First-principles data

compound, space group, theory, result
Sr2PdPt4Sn3, P-4m2, r2SCAN meta-GGA, Im ε_inter at ħω = 3 eV 7.8; Im ε_inter at ħω = 5 eV 5.9
Mg3MoO6, R3, HSE06 hybrid DFT, theoretical lowest direct bandgap 4.02 eV; theoretical E_gap with SO coupling 3.82 eV
NH4Y(C2O4)(SO4)·H2O, P21/c, r2SCAN+rVV10, CBM effective mass 3.80 m0
BiSe2, P1, r2SCAN shifted to the HSE06 gap + spin-orbit coupling, "theoretical E_onset − E_g 0.34 eV; direct absorption onset at α = 10 μm⁻¹ 1.36 eV; α_direct at λ = 589 nm 42 per μm; ideal solar cell efficiency η (thickness L = 0.5 μm, direct absorption) 18.6 %"
NaZnInF4, P21/m, HSE06 hybrid DFT, theoretical lowest direct bandgap 4.49 eV; theoretical E_gap with SO coupling 4.38 eV
La2RhAgZn4, Amm2, r2SCAN meta-GGA, average atomic basin volume of lanthanum from Bader analysis 22.3 Å³; average atomic basin volume of rhodium from Bader analysis 22.2 Å³; average atomic basin volume of silver from Bader analysis 21.6 Å³; average atomic basin volume of zinc from Bader analysis 18.0 Å³
Sc3Ni2Ir, P4/mmm, r2SCAN meta-GGA, unscreened free-carrier plasma energy ħω_p 5.43 eV; lowest principal unscreened plasma frequency 4.98 eV; lowest bulk plasmon energy 13.26 eV; plasmonic figure of merit −ε′/ε″ at 633 nm 0.37; solar absorptance at zero transmittance 41 %; visible transmittance T_vis at a film thickness of 10 nm 47 %
ordered SrTe0.5S0.5, R-3m, r2SCAN+rVV10, energy separation between the two highest valence bands 0.00 eV